compound; space group; system; method; lowest optical phonon at the zone centre (negative if imaginary) [cm⁻¹]
InGaAs2; P3m1; -; PET-MAD-S 1.6+D3(BJ) (machine-learned potential); 52.57
Cs3Rb2Br2I3; I4/mmm; -; DFT (PBE); 16.12
wurtzite indium(III) antimonide; -; +2% (0001) biaxial strain, out-of-plane dimension fixed; DFT (PBEsol); 29.46
Ba4AlGa3Si4H4; P3m1; -; MACE-MPA-0 (machine-learned potential); 67.76
GeSiO4; Cmmm; +3% uniaxial strain along [010]; PET-MAD-S 1.6 (machine-learned potential); 198.6
BaSe3; P-421m; +1.5% biaxial strain in the (001) plane; vdW-DF-cx; 55.84
AgSbHf2O6; R3; -; CHGNet 0.3.0 (machine-learned potential); 58.51
CaZnGeSe3; P-6; -; DFT (PBE); -130.3